Formula, Symmetry, System, Method, Remark, "Shortest Ga-O distance (among the unstrained crystal's neighbours, at the highest stress) [Å]", "Longest Ga-O distance (among the unstrained crystal's neighbours, at the highest stress) [Å]"
rhombohedral gallium sesquioxide (Ga2O3), No. 167, "α-Al2O3 structure type, shear plane (0001), shear direction [-1100], other σ_ij = 0", r2SCAN, past the first instability in r2SCAN, 1.85, 2.49